First-principles data

Task: estimate the r2SCAN+rVV10 result for a fcc Pt (111)/orthorhombic Si2N2O (110) stack, fit 4.
Answer: closest atomic contact across the interface 2.05 Å and interface dipole 0.0768 eV

Q: What does r2SCAN+rVV10 give for a tetragonal Hf3Te2 (001)/cubic CaO (100) stack?
A: The closest atomic contact across the interface is 3.48 Å and the interface dipole is 0.300 eV.

Q: What does r2SCAN+rVV10 give for Cmc21 SrBi2Ta2O9(100) on F-43m GaP(100)?
A: The closest atomic contact across the interface is 1.95 Å and the interface dipole is -0.520 eV.

Task: estimate the r2SCAN+rVV10 result for P42/mnm TaO2(110) on Cmcm BaPdS2(010).
Answer: closest atomic contact across the interface 2.42 Å and interface dipole 0.907 eV

Q: What does r2SCAN+rVV10 give for a tetragonal ZrSiS (001)/orthorhombic AlGaN2 (010) [wurtzite (10-10)] stack?
A: The closest atomic contact across the interface is 1.77 Å and the interface dipole is 0.524 eV.

Task: estimate the r2SCAN+rVV10 result for a CsCl-type TbZn (100)/cubic InSb (110) stack.
Answer: closest atomic contact across the interface 2.97 Å and interface dipole -1.28 eV

Task: estimate the r2SCAN+rVV10 result for a tetragonal MoO2 (100)/rhombohedral RbNdO2 (0001) stack.
Answer: closest atomic contact across the interface 2.79 Å and interface dipole 4.29 eV

Q: What does r2SCAN+rVV10 give for a cubic C (111)/rhombohedral Bi2GeTe4 (0001) stack?
A: The closest atomic contact across the interface is 2.46 Å.

Q: What does r2SCAN+rVV10 give for an orthorhombic MoP2 (010)/tetragonal ZnF2 (110) stack?
A: The closest atomic contact across the interface is 2.12 Å and the interface dipole is -0.870 eV.

Q: What does r2SCAN+rVV10 give for a hexagonal TaS2 (0001)/cubic CeO2 (111) stack?
A: The closest atomic contact across the interface is 3.03 Å and the interface dipole is 0.130 eV.

Q: What does r2SCAN+rVV10 give for a cubic ScPd3 (100)/fluorite ThO2 (111) stack, fit 3?
A: The closest atomic contact across the interface is 2.25 Å and the interface dipole is 0.911 eV.

Q: What does r2SCAN+rVV10 give for a layered LiNbO2 (0001)/tetragonal AgLaOS (001) stack?
A: The closest atomic contact across the interface is 2.27 Å and the interface dipole is -1.91 eV.

Q: What does r2SCAN+rVV10 give for a bcc Nb (110)/hexagonal MgTe (10-10) stack?
A: The closest atomic contact across the interface is 2.80 Å and the interface dipole is 0.156 eV.

Task: estimate the r2SCAN+rVV10 result for a cubic ScAl3 (100)/c-BN (100) stack, fit 2.
Answer: closest atomic contact across the interface 1.88 Å and interface dipole -2.92 eV

Q: What does r2SCAN+rVV10 give for a tetragonal YB4 (100)/cubic InP (111)B stack?
A: The closest atomic contact across the interface is 1.93 Å and the interface dipole is -1.87 eV.

Task: estimate the r2SCAN+rVV10 result for a WC-type ZrTe (10-10)/orthorhombic PbZrO3 (001) stack.
Answer: closest atomic contact across the interface 3.13 Å and interface dipole -0.0302 eV

Q: What does r2SCAN+rVV10 give for a tetragonal V3B2 (201)/tetragonal AgInS2 (110) stack?
A: The closest atomic contact across the interface is 2.22 Å and the interface dipole is -0.562 eV.

Q: What does r2SCAN+rVV10 give for a fcc Au (111)/hexagonal Al5C3N (0001) stack?
A: The closest atomic contact across the interface is 2.51 Å and the interface dipole is 1.40 eV.

Q: What does r2SCAN+rVV10 give for a tetragonal Zr3GeO8 (001)/SiO2 (001) (P41212) stack?
A: The closest atomic contact across the interface is 1.65 Å and the interface dipole is -1.03 eV.

Q: What does r2SCAN+rVV10 give for an orthorhombic NiSi (001)/rhombohedral Ba2PCl (10-14) stack, fit 2?
A: The closest atomic contact across the interface is 2.22 Å and the interface dipole is 2.17 eV.

Q: What does r2SCAN+rVV10 give for a cubic TiN (100)/tetragonal MgSiAs2 (001) stack?
A: The closest atomic contact across the interface is 2.29 Å and the interface dipole is -2.59 eV.

Q: What does r2SCAN+rVV10 give for an orthorhombic CrB (010)/rhombohedral KPrTe2 (10-11) stack, fit 2?
A: The closest atomic contact across the interface is 2.56 Å and the interface dipole is 0.877 eV.

Task: estimate the r2SCAN+rVV10 result for P63/mmc Ti2GaN(0001) on P41212 SiO2(001).
Answer: closest atomic contact across the interface 2.02 Å

Task: estimate the r2SCAN+rVV10 result for an orthorhombic Sn2S3 (001)/trigonal SiO2 (01-11) stack.
Answer: closest atomic contact across the interface 1.99 Å

Q: What does r2SCAN+rVV10 give for a fcc Al (110)/orthorhombic RuSb2 (010) stack, fit 3?
A: The closest atomic contact across the interface is 2.51 Å and the interface dipole is -0.435 eV.

Task: estimate the r2SCAN+rVV10 result for a rock-salt HoAs (100)/tetragonal MgF2 (100) stack.
Answer: closest atomic contact across the interface 2.21 Å and interface dipole -0.664 eV

Q: What does r2SCAN+rVV10 give for a fcc Cu (111)/hexagonal NiSb (0001) stack, fit 4?
A: The closest atomic contact across the interface is 2.27 Å and the contact potential difference (CPD) is 0.224 eV.

Q: What does r2SCAN+rVV10 give for a MAX-phase Ti2GaN (0001)/4H SiC (10-10) stack?
A: The closest atomic contact across the interface is 2.08 Å and the interface dipole is 0.220 eV.

Task: estimate the r2SCAN+rVV10 result for a trigonal Ta2C (01-11)/cubic CuBr (110) stack.
Answer: closest atomic contact across the interface 1.93 Å and interface dipole 0.136 eV

Q: What does r2SCAN+rVV10 give for a hexagonal Zn (0001)/cubic Na2Se (111) stack, fit 2?
A: The closest atomic contact across the interface is 2.81 Å and the interface dipole is 2.12 eV.

Task: estimate the r2SCAN+rVV10 result for a CsCl-type NdHg (110)/zinc-blende AlSb (110) stack.
Answer: closest atomic contact across the interface 2.75 Å and interface dipole -0.761 eV

Task: estimate the r2SCAN+rVV10 result for Pm-3m RuAl(110) on R-3m CuInO2(01-12).
Answer: closest atomic contact across the interface 1.84 Å and interface dipole 0.639 eV